First-principles data

crystal, symmetry, case, theory, remark, surface energy [J/m²]
(001) Be7Cu2SnTe10 surface, "P-42_1m, No. 113", -, r²SCAN, -, 0.36
(01-11) CuIrTe2 surface, "P-3m1, No. 164", -, PBEsol, -, 0.63
(10-12) CaZn2 surface, "P6_3/mmc, No. 194", -, r²SCAN, -, 0.90
(11-20) InPTeZn surface, "R3m, No. 160", -, r²SCAN, -, 0.51
(001) Co2HfSb2Zr surface, "P-4m2, No. 115", spin-restricted, r²SCAN, may be polar, 2.08
(2-1-13) N3NbTa surface, "R-3, No. 148", -, r²SCAN, -, 1.73
(101) O7PbTi3 surface, "I-4m2, No. 119", -, r²SCAN, -, 0.71
Mg5PdSi, P4/mmm, (112) surface, r²SCAN, -, 0.86
(0001) Al2H2N8Ti5 surface, "P-3m1, No. 164", -, r²SCAN, -, 0.03
(100) Ca2Cl2O surface, "P2_1/c, No. 14", -, r²SCAN, -, 0.31
(001) Cs2MnN4W surface, "Cm, No. 8", -, r²SCAN, perhaps lowered by a distortion, 0.49
(110) BNi4Si surface, "P4/nbm, No. 125", spin-restricted, r²SCAN, -, 2.26
(112) Ga2N4SnZn surface, "I-4, No. 82", -, r²SCAN, may be polar, 1.92
Cr2BeSi3, P3112, (0001) surface, r²SCAN, -, 1.73
(201) O8TaTi3 surface, "P-4m2, No. 115", -, r²SCAN, -, 0.97
(116) CuSiTa surface, "I4/mmm, No. 139", -, r²SCAN, -, 2.03